First-principles data

Crystal & Space group & Case & Method & Result \\
\hline
Al$_{4}$Ga$_{4}$Se$_{7}$Te & P3m1 & (0001)-plane biaxial strain: -1.5% & rev-vdW-DF2 & calculated smallest direct gap 0.825 eV \\
LuOPZn & R$\bar{3}$m & under uniaxial strain of +2.4% in the [0001] direction, other dimensions fixed & hybrid DFT (HSE06) & calculated smallest direct gap 1.654 eV; energy relative to the unstrained cell 5.430 meV/atom; uniaxial stress, positive in tension 4.434 GPa \\